Computed values

compound	space group	case	theory	result	experiment
BeSiAsP	Cc	(20-1) surface	r2SCAN+rVV10	surface energy 1.25 J/m2	-
arsenopyrite-type rhodium diantimonide	-	-	r2SCAN+rVV10	density 8.75 g/cm³; energy above competing phases -42 meV/atom; cohesive energy 4.32 eV/atom	density 8.89 g/cm³ (X-ray density)
V2O3(OH)2	C2/m	-	DFT-HSE06	calculated least direct gap 2.54 eV	-
HgBeSe2	I-42d	-	DFT-HSE06	volume 22.3 Å³/atom	-
ilmenite-type magnesium metastannate	-	-	DFT-r2SCAN	electronic permittivity by r2SCAN 3.57	-
(110) Ti4MnRu3 surface	P4/mmm	-	DFT-r2SCAN	surface energy 2.54 J/m2	-
Tm4As3Se	I4/mmm	neutral Se vacancy defect, in the selenium-rich limit	DFT-r2SCAN	defect formation energy 4.88 eV	-
(01-13) ScTaC surface	P3m1	-	r2SCAN+rVV10	surface energy 2.17 J/m2	-
NaSr3NbO6	R-3c	(11-20) surface	HSE06, as a correction to r2SCAN+rVV10	ionisation energy by HSE06 4.52 eV; electron affinity by HSE06 -0.44 eV	-
CsCdInF6	Imma	-	DFT-r2SCAN	volume 19.3 Å³/atom	-
MnPt5	C2/m	-	DFT-r2SCAN	largest atomic moment 4.09 μB; magnetisation 0.00 T; size of the spin polarisation at Fermi level 0.00 %; lead of parallel spins over the best other order -57 meV per magnetic atom	-
NaZr2(AsO4)3	R-3c	-	DFT-r2SCAN	hole self-trapping energy 0.777 eV; depth of the self-trapped hole's level 2.31 eV	-
(001) ScHfSb surface	P4/nmm	-	the study of adsorption in HSE06+D4 (starting from r2SCAN's structures)	adsorption energy of H by HSE06+D4 -0.13 eV	-
HgMoN2	P63/mmc	-	r2SCAN+rVV10	net moment 0.00 μB/atom	-
(40-3) PdRu2Nb4Te12 surface	C2/m	-	r2SCAN+rVV10	work function 5.15 eV	-
TiTa2Se4	C2/m	-	DFT-PBEsol	density 9.03 g/cm³; energy above competing phases 49 meV/atom; states at Fermi level 0.47 per eV per atom	-